Calculations on YCuOS [P4/nmm] with PET-OMat-S (machine-learned potential) yield a G_VRH of 39.12 GPa, a Hill-averaged Young's modulus of 102.8 GPa, a c11 of 193.2 GPa, a c12 of 53.15 GPa, a c13 of 61.48 GPa and a c33 of 113.7 GPa.